{"formula": "Li1 Nb1 O3", "sg": "C2/c, no. 15", "xc": "PBE", "net magnetization [Bohr magnetons per atom]": 0.00}
{"formula": "H3 Mg1 Ni1", "sg": "Pm-3m, no. 221", "xc": "r²SCAN", "atomic volume [Å^3/atom]": 7.3}
{"formula": "Ga2 Se4 Sr1", "sg": "I422, no. 97", "xc": "HSE06", "calculated direct gap E_g^dir [eV]": 2.98}
{"formula": "Na3NbO4", "sg": "P2/c", "xc": "PBE", "crystal density [g/cc]": 3.74, "formation energy ΔE_cp relative to the most competing phases [meV per atom]": 9, "atomization energy per atom [eV per atom]": 5.05, "experiment": "Na3NbO4 (monoclinic, C2/m): density = 3.84 g/cm³"}
{"formula": "F12 Fe3 Li4", "sg": "C2, no. 5", "xc": "r²SCAN+U", "atomic volume [Å^3/atom]": 10.3}
{"formula": "Mn2 O6 V1", "sg": "P42/mnm, no. 136", "xc": "B3LYP", "calculated direct gap E_g^dir [eV]": 2.48, "crystal density [g/cc]": 4.98}
{"formula": "Ca3 Cu1 Sr1", "sg": "Cmcm, no. 63", "xc": "PBE", "net magnetization [Bohr magnetons per atom]": 0.00}
{"formula": "Cr1 Gd2 K1 S5", "sg": "Cmcm, no. 63", "xc": "PBE", "net magnetization [Bohr magnetons per atom]": 0.00}